Computed values

DFT-HSE06 predicts that a vacancy of O in rutile SnO2 in P42/mnm (charge +1, spin 1/2, about C2v symmetry, nucleus: Sn with 6 O at 2.05 to 2.08 Å, 3.78 Å from the atom with the most spin, mean of 2 alike) (remark: the isotropic part lacks core polarization) has a smallest-magnitude ¹¹⁹Sn A-tensor principal component of -174 MHz, a ¹¹⁹Sn hyperfine A-tensor eigenvalue with the second-largest absolute value of -174 MHz and a tin-119 hyperfine tensor eigenvalue with the largest absolute value of -174 MHz.